DFT results

monoclinic Pd₃PtGe₂ in C2/c by HSE06 => average DOS within approximately ±0.4 eV of the Fermi level 0.158 states/eV per atom
rhombohedral InSb₂Se in R3m, freestanding sheet, 1 layer by HSEsol (remark: doubtful) => WF 5.55 eV
monoclinic Hf₂Zr₄TiN₇ in Cm by HSEsol => average DOS within approximately ±0.4 eV of the Fermi level 0.290 states/eV per atom
tetragonal NiZnAs in P4/nmm, (001) surface plane, 11.0 Å film by HSE06 => computed bandgap 0.00 eV
hexagonal Mg₅Bi in P6̄2m, (101̄0) surface plane, 14.4 Å film by rMS-RPBEl => WF 3.37 eV
cubic Hg₃ZnS₄ in P4̄3m, neutral S self-interstitial (Sᵢ), 32-atom cell by HISS => computed largest E_g near the Fermi energy 1.292 eV, computed occupied-unoccupied gap 1.292 eV
cubic Cs₂CeCl₆ in Fm3̄m, (111) surface plane, 6.1 Å film by HSE06 => ionization potential 7.95 eV
tetragonal Pt₃Ag₂ in I4/mmm by optB88-vdW => average DOS within approximately ±0.2 eV of the Fermi level 1.110 states/eV per atom
Pd7Au3Zn2 in Fmmm, Ag substituting for Zn, 1 in 6 by r²SCAN => a 5.665 Å, unit cell dimension b 7.695 Å, lattice parameter c 16.96 Å, average distance from the dopant site to its 12 nearest neighbors 2.826 Å, volume change per atom 0.627 %
trigonal AuAg in P3̄m1, neutral Ag vacancy defect (Vac_{Ag}), 36-atom cell by SOGGA (remark: doubtful) => average DOS within approximately ±0.4 eV of the Fermi level 0.342 states/eV per atom
hexagonal Ti₄Ir₃ in P6₃/m, (0001) surface plane, 11.0 Å film by r²SCAN => mean nearest-neighbour distance 2.516 Å, extent of the slab's atomic coordinates along the surface normal 9.036 Å, smallest interatomic separation 2.484 Å
Ba2Zn in I4/mcm, (101) surface, 11.0 Å film by optPBE-vdW (remark: doubtful: it includes the strain energy of another functional's geometry) => surface formation energy 0.44 J m-2
monoclinic Nb₅Rh in P2/m by HSE06 => average DOS within approximately ±0.4 eV of the Fermi level 0.652 states/eV per atom
monoclinic GeSiCSn in Pm by r²SCAN => average DOS within approximately ±0.4 eV of the Fermi level 0.136 states/eV per atom
hexagonal La₂PtPdP₂ in P6̄m2, substitutional As on the P site (As_{P}) (next to 3 Pd), 1 in 8 by HSE06 => average DOS within approximately ±0.4 eV of the Fermi level 0.245 states/eV per atom
orthorhombic AgTaS₃ in Cmcm by LDA => average DOS within approximately ±0.4 eV of the Fermi level 0.073 states/eV per atom
cubic SrCu₄Sn in F4̄3m, substitutional Fe on the Cu site (Fe_{Cu}), 1 in 16 by LDA (remark: doubtful: the moment doesn't fit the electron count, so bands are partly filled on this k-mesh) => total spin magnetic moment of the cell 3.221 Bohr magnetons, max. atomic spin moment m_s 2.678 Bohr magnetons
tetragonal TaRh₂ in I4₁/amd by LDA => average DOS within approximately ±0.4 eV of the Fermi level 0.592 states/eV per atom
GaAl6P4As3 in Imm2, Ge substituting for P (site 2 of 2), 1 in 8 by r²SCAN (remark: doubtful) => total spin magnetic moment of the cell 0.226 Bohr magnetons, max. atomic spin moment m_s 0.043 Bohr magnetons
rhombohedral In₅Ga₃As₈ in R3 by BEEF-vdW => computed occupied-unoccupied gap 0.033 eV
MnGeO3 in C2/c, (001) surface, 10.3 Å film by HSE06 (remark: not the ground state) => conduction band minimum below the vacuum level 3.78 eV
TiTaZnC, (11-20) film, about 9 Å thick (on the ordered crystal's own axes) by r²SCAN => average DOS within approximately ±0.2 eV of the Fermi level 0.539 states/eV per atom
Ga3PAs2 in P3m1, neutral P-on-Ga antisite (site 2 of 6), 36-atom cell by PBEsol (remark: doubtful) => total spin magnetic moment of the cell 0.120 Bohr magnetons, max. atomic spin moment m_s 0.014 Bohr magnetons
RhTe6Cl3 in R-3c, neutral Cl interstitial, 40-atom cell, from the pure elements by rVV10 => E_form -0.28 eV
trigonal Ag₄CuIn₃ in P3m1 by PBEsol => average volume per atom 18.3 A^3/atom
ScHfCuGa in F-43m, (110) surface, 6.9 Å film by r²SCAN => WF 3.99 eV
monoclinic CaSn₂Br₆ in C2/m, freestanding sheet, 1 layer by r²SCAN+rVV10 => conduction band minimum below the vacuum level 3.66 eV
Hf6MnZn5 in Immm, (001) surface, 6.8 Å film by r²SCAN+rVV10 => WF 4.55 eV
orthorhombic BaPbHf₂O₆ in Amm2, substitutional Sb on the Pb site (Sb_{Pb}), 1 in 4 by r²SCAN => total spin magnetic moment of the cell 1 Bohr magnetons, max. atomic spin moment m_s 0.171 Bohr magnetons
hexagonal SrRh₂ in P6₃/mmc, (101̄0) surface plane, 4.7 Å film by r²SCAN => surface formation energy 1.11 J m-2
tetragonal LuGe₂TaO₈ in I4̄, substitutional S on the O site (S_{O}) (site 2 of 2), 1 in 16 by r²SCAN+rVV10 => substitutional energy 4.51 eV
2H-MoSe₂, substitutional Na on the Mo site (Na_{Mo}), 1 in 8 by HSE06+D3(BJ) (remark: doubtful: the moment doesn't fit the electron count, so bands are partly filled on this k-mesh) => total spin magnetic moment of the cell 2.5 Bohr magnetons, max. atomic spin moment m_s 0.450 Bohr magnetons